Computed values

Compound  Symmetry  Method  Incompressibility [GPa]
tetragonal TaAl₂  No. 141  r2SCAN meta-GGA  147
monoclinic MgZn₂Te₃  No. 9  r2SCAN meta-GGA  45